At the r²SCAN level, the LaSn₃/c-BN (001) interface shows an interface energy per unit area of 3.15 J m⁻².
According to r²SCAN, the Rh₂Si/InAlAs₂ (001) interface has an interface energy per unit area of 1.06 J m⁻².
At the r²SCAN level, the Ti₅Sn₃/Ga₂AsP (110) interface shows an interface energy per unit area of -0.03 J m⁻².
At the r²SCAN level, the NiSi/ZnTe (001) interface shows an interface energy per unit area of 1.57 J m⁻².
At the r²SCAN level, the Pd/CdTe (001) interface shows an interface energy per unit area of -0.03 J m⁻².
At the r²SCAN level, the Os/CdS (0001) interface shows an interface energy per unit area of 1.75 J m⁻².
At the r²SCAN level, the ScIr/ZnO (0001) interface shows an interface energy per unit area of -2.00 J m⁻².
According to r²SCAN, the TiPt₃/Ge (111) interface has an interface energy per unit area of 0.65 J m⁻².